{"formula": "NbMnSi", "sg": "P-62m, No. 189", "xc": "DFT (PBEsol)", "unit-cell edge length a [Å]": 6.363, "unit-cell parameter c [Å]": 3.436, "ρ [g/cm^3]": 7.274, "⟨dNN⟩ [Å]": 2.436, "expt.": "a = 6.416, c = 3.553 Å (Fe2P type, 293 K)"}
{"formula": "zinc-blende AlAs", "sg": "F-43m", "xc": "DFT (PBE)", "unit-cell edge length a [Å]": 5.732, "ρ [g/cm^3]": 3.594, "⟨dNN⟩ [Å]": 2.482, "shortest center-to-vertex distance in the Al coordination polyhedron [Å]": 2.482, "maximum first-shell bond length around aluminum [Å]": 2.482, "expt.": "a = 5.62 Å (zincblende, 298 K), density = 3.717 g/cm³ (zincblende, 300 K)"}
{"formula": "Li2TaNbO6", "sg": "R3, No. 146", "case": "-2.25% (11-20) biaxial strain", "xc": "DFT (PBEsol)", "unit-cell edge length a [Å]": 5.070, "unit-cell parameter c [Å]": 13.48, "ρ [g/cm^3]": 6.257, "⟨dNN⟩ [Å]": 1.917, "shortest center-to-vertex distance in the Nb coordination polyhedron [Å]": 1.885, "maximum first-shell bond length around niobium [Å]": 2.091}
{"formula": "ordered Ge0.875Si0.125", "sg": "Cmm2, No. 35", "case": "-1% (001) biaxial strain", "xc": "r2SCAN meta-GGA", "unit-cell edge length a [Å]": 7.863, "b-axis length [Å]": 12.99, "unit-cell parameter c [Å]": 6.903, "ρ [g/cm^3]": 5.052, "⟨dNN⟩ [Å]": 2.405, "shortest center-to-vertex distance in the Ge coordination polyhedron [Å]": 2.387}
{"formula": "Zr3TiO8", "sg": "I-42m", "xc": "DFT (PBEsol)", "unit-cell edge length a [Å]": 5.025, "unit-cell parameter c [Å]": 10.38, "ρ [g/cm^3]": 5.694, "⟨dNN⟩ [Å]": 1.980}
{"formula": "PbBiFeTiO6", "sg": "Imm2, No. 44", "case": "+3% (001) biaxial strain", "xc": "r2SCAN meta-GGA", "unit-cell edge length a [Å]": 5.548, "b-axis length [Å]": 5.559, "unit-cell parameter c [Å]": 8.650, "ρ [g/cm^3]": 7.668, "⟨dNN⟩ [Å]": 1.997, "shortest center-to-vertex distance in the Bi coordination polyhedron [Å]": 2.285}
{"formula": "Sm2Co3Ge", "sg": "P6_3/mmc, No. 194", "xc": "DFT (PBE)", "unit-cell edge length a [Å]": 5.325, "unit-cell parameter c [Å]": 7.981}
{"formula": "NaCo3F7", "sg": "C2/c, No. 15", "xc": "PBE+U", "unit-cell edge length a [Å]": 12.49, "b-axis length [Å]": 7.317, "unit-cell parameter c [Å]": 7.291, "lattice parameter β (conventional cell) [degrees]": 123.1}